First-principles data

Crystal; Space group; Method; K_0 [GPa]; measured
MoReOs6; P-6m2, hexagonal; DFT (r2SCAN); 404; -
As2SeS2; C2/m; r²SCAN+rVV10; 24; -
Ga2OF4; Cc; DFT (PBEsol); 95; -
Cs2ScRe(CN)6; Fm-3m; r²SCAN+rVV10; 78; -
PbBi8Sb4As3; R3m, rhombohedral; r²SCAN+rVV10; 38; -
α-V2O5; -; r²SCAN+D4; 74; bulk modulus = 50 GPa
Li2Sr4Ca7Si4S14; P-3m1; r²SCAN+rVV10; 59; -
PdV2S6; C2/m, monoclinic; r²SCAN+rVV10; 49; -
ZnAlON; P3m1, trigonal; DFT (r2SCAN); 181; -
La3Cu3P4; I-43d, cubic; DFT (PBEsol); 97; -
La4BiO4I; C2/m, monoclinic; DFT (r2SCAN); 64; -
NbO-type MoN; -; DFT (r2SCAN); 334; MoN (δ, hexagonal): bulk modulus = 345 GPa
TlY2Cu3O6; C2/m, monoclinic; r²SCAN+U; 119; -
Ca3GeN3; R-3, rhombohedral; DFT (r2SCAN); 82; -
GaPSe2S2; C2, monoclinic; r²SCAN+rVV10; 28; -
rhombohedral graphite (C); R-3m; r²SCAN+rVV10; 164; C (diamond, Fd-3m): bulk modulus = 442 GPa
LaAuTe; Pnma, orthorhombic; DFT (PBEsol); 65; -
CaSn4Te5; R-3m, rhombohedral; r²SCAN+rVV10; 46; -
MgGa2GeN4; Cmc21; DFT (r2SCAN); 179; -
InN; P42/mnm, tetragonal; DFT (r2SCAN); 130; InN (wurtzite, P63mc): bulk modulus = 139 GPa (from measured elastic constants)
RaSiI; I-4, tetragonal; DFT (r2SCAN); 13; -
Hf5Ge3N; P63/mcm, hexagonal; DFT (r2SCAN); 165; -
La4Rh3; I-43d; DFT (r2SCAN); 61; -
SnNbS2; P63/mmc, hexagonal; r²SCAN+rVV10; 82; -